Computed values

r2SCAN shifted to the HSE06 gap run on CaLa2Cu2O6 (space group I4/mmm) finished: refractive index at long wavelengths = 2.29, electronic permittivity = 5.27, refractive index at 589 nm = 2.44, birefringence at long wavelengths = 0.344, birefringence at 589 nm = 0.489, Abbe number = 9.7
r²SCAN run on Mg₅Hf₃ (space group P4/mmm) finished: elastic constant (C11) = 128 GPa, elastic constant (C12) = 8.8 GPa, elastic constant (C13) = 50.3 GPa, elastic constant (C33) = 47.4 GPa, elastic constant (C44) = 42.1 GPa, elastic constant (C66) = 13.0 GPa